Relaxed structures from a DFT study of Be on C's site next to Ge on C's site in C (Fd-3m)

They can include metastable forms, forms that only their symmetry keeps from distorting, and reference structures, such as a clean host or a free molecule. Many lattices were held, and may come from another functional. Learned potentials proposed many of the starting structures, and made any amorphous part.

A supercell with the defect (1 Be, 214 C and 1 Ge atoms), relaxed in r2SCAN:
216
Lattice="0 0 10.6793 0 -10.6793 0 10.6793 0 0" pbc="T T T"
C 4.044 -6.714 0.308
C 0.441 -10.241 0.445
C 4.006 -10.234 0.44
C 7.567 -10.237 0.442
C 2.22 -8.462 0.439
C 5.797 -8.467 0.429
C 9.326 -8.474 0.441
C 0.396 -6.73 0.428
C 7.565 -6.676 0.44
C 5.792 -4.89 0.439
C 9.343 -4.899 0.448
C 4.06 -3.066 0.427
C 7.571 -3.111 0.445
C 2.229 -1.334 0.448
C 5.804 -1.316 0.441
C 9.344 -1.334 0.449
C 0.445 -3.115 0.471
Ge 2.412 -5.082 0.633
C 10.217 -9.36 1.336
C 3.108 -9.347 1.328
C 6.678 -9.348 1.329
C 1.287 -7.599 1.34
C 4.909 -7.579 1.306
C 8.447 -7.568 1.333
C 6.677 -5.778 1.328
C 10.22 -5.788 1.338
C 4.929 -3.957 1.339
C 8.454 -4.002 1.337
C 3.118 -2.211 1.338
C 6.69 -2.208 1.336
C 10.226 -2.217 1.342
C 1.332 -0.445 1.337
C 4.899 -0.438 1.333
C 8.453 -0.444 1.336
C 1.26 -3.93 1.478
Be 3.555 -6.225 1.775
C 2.221 -10.234 2.226
C 5.784 -10.23 2.222
C 9.336 -10.239 2.226
C 0.417 -8.479 2.224
C 3.996 -8.462 2.215
C 7.56 -8.454 2.222
C 5.792 -6.666 2.215
C 9.335 -6.677 2.227
C 7.565 -4.89 2.226
C 5.809 -3.087 2.224
C 9.336 -3.11 2.235
C 0.44 -1.326 2.235
C 4.008 -1.325 2.227
C 7.569 -1.326 2.226
C 2.087 -6.713 2.262
C 0.396 -4.878 2.279
C 4.043 -4.757 2.262
C 2.208 -3.066 2.278
C 1.323 -9.352 3.117
C 4.892 -9.34 3.112
C 8.448 -9.344 3.115
C 3.087 -7.578 3.128
C 6.67 -7.562 3.112
C 10.22 -7.569 3.119
C 1.288 -5.789 3.149
C 4.909 -5.757 3.128
C 8.447 -5.783 3.118
C 3.119 -3.958 3.149
C 6.682 -3.993 3.116
C 10.201 -4.001 3.148
C 1.331 -2.192 3.147
C 4.899 -2.21 3.119
C 8.452 -2.218 3.12
C 3.113 -0.438 3.118
C 6.674 -0.438 3.115
C 10.228 -0.442 3.12
C 0.439 -10.236 4.01
C 4.002 -10.229 4.004
C 7.562 -10.231 4.004
C 2.21 -8.466 4.016
C 9.335 -8.456 4.006
C 5.78 -8.45 3.999
C 0.417 -6.674 4.028
C 3.996 -6.666 4.012
C 7.56 -6.672 4.004
C 2.22 -4.889 4.012
C 5.796 -4.879 4.016
C 9.326 -4.891 4.023
C 0.437 -3.107 4.021
C 4.005 -3.087 4.028
C 7.566 -3.108 4.01
C 2.221 -1.316 4.023
C 5.787 -1.325 4.006
C 9.343 -1.333 4.01
C 3.11 -9.347 4.897
C 6.672 -9.341 4.892
C 10.228 -9.346 4.896
C 1.323 -7.566 4.902
C 4.892 -7.562 4.89
C 8.448 -7.565 4.894
C 3.108 -5.778 4.897
C 6.677 -5.78 4.897
C 10.217 -5.786 4.91
C 1.331 -4.001 4.903
C 4.897 -3.993 4.902
C 8.449 -4.002 4.905
C 3.116 -2.208 4.91
C 6.676 -2.219 4.896
C 10.231 -2.222 4.906
C 1.332 -0.44 4.905
C 4.895 -0.438 4.894
C 8.453 -0.443 4.896
C 2.222 -10.237 5.786
C 5.785 -10.231 5.781
C 9.343 -10.236 5.786
C 0.439 -8.46 5.786
C 4.002 -8.454 5.779
C 7.562 -8.455 5.781
C 2.221 -6.676 5.784
C 5.784 -6.672 5.779
C 9.335 -6.676 5.788
C 0.441 -4.895 5.791
C 4.006 -4.89 5.784
C 7.567 -4.892 5.786
C 2.226 -3.111 5.791
C 5.791 -3.108 5.786
C 9.345 -3.114 5.793
C 0.444 -1.336 5.793
C 4.007 -1.326 5.788
C 7.566 -1.333 5.786
C 1.332 -9.355 6.669
C 4.895 -9.344 6.668
C 8.453 -9.346 6.673
C 3.113 -7.568 6.667
C 6.674 -7.565 6.668
C 10.228 -7.57 6.672
C 1.332 -5.787 6.674
C 4.898 -5.783 6.667
C 8.453 -5.786 6.673
C 3.117 -4.002 6.674
C 6.685 -4.002 6.669
C 10.237 -4.007 6.682
C 1.337 -2.227 6.682
C 4.9 -2.218 6.672
C 8.458 -2.224 6.678
C 3.117 -0.444 6.673
C 6.677 -0.443 6.673
C 10.234 -0.449 6.678
C 2.222 -8.474 7.545
C 5.804 -4.891 7.545
C 0.444 -10.243 7.565
C 4.007 -10.238 7.555
C 7.566 -10.236 7.562
C 5.786 -8.456 7.555
C 9.343 -8.46 7.562
C 0.441 -6.685 7.555
C 4.007 -6.677 7.555
C 7.569 -6.676 7.555
C 2.229 -4.899 7.563
C 9.344 -4.899 7.563
C 0.452 -3.122 7.575
C 4.015 -3.11 7.555
C 7.573 -3.114 7.565
C 2.23 -1.334 7.563
C 5.79 -1.333 7.562
C 9.349 -1.339 7.568
C 3.116 -9.36 8.437
C 6.676 -9.346 8.448
C 1.332 -7.598 8.421
C 4.899 -7.569 8.44
C 8.452 -7.57 8.447
C 3.118 -5.788 8.441
C 6.69 -5.786 8.437
C 10.227 -5.793 8.447
C 4.928 -4.001 8.421
C 3.123 -2.217 8.447
C 4.9 -0.442 8.447
C 10.231 -9.356 8.451
C 1.349 -4.018 8.466
C 8.462 -4.007 8.457
C 6.686 -2.222 8.451
C 10.242 -2.232 8.462
C 1.337 -0.452 8.457
C 8.458 -0.449 8.454
C 2.226 -10.241 9.34
C 5.791 -10.236 9.337
C 9.345 -10.243 9.343
C 0.437 -8.472 9.336
C 4.005 -8.478 9.316
C 7.566 -8.46 9.337
C 2.209 -6.729 9.295
C 5.809 -6.674 9.316
C 9.336 -6.685 9.339
C 0.445 -4.921 9.344
C 4.059 -4.878 9.295
C 7.571 -4.895 9.34
C 2.251 -3.115 9.344
C 5.802 -3.107 9.336
C 4.015 -1.326 9.339
C 7.573 -1.336 9.343
C 9.356 -3.122 9.351
C 0.452 -1.346 9.351
C 1.331 -9.353 10.23
C 4.897 -9.352 10.222
C 8.449 -9.355 10.231
C 3.12 -7.599 10.187
C 6.682 -7.567 10.222
C 10.201 -7.598 10.23
C 1.262 -5.929 10.161
C 4.929 -5.79 10.187
C 8.454 -5.787 10.231
C 6.683 -4.001 10.23
C 10.246 -4.018 10.248
C 3.259 -3.931 10.161
C 1.348 -2.237 10.248
C 4.928 -2.191 10.231
C 8.462 -2.227 10.236
C 10.237 -0.453 10.236
C 3.117 -0.445 10.232
C 6.685 -0.439 10.231
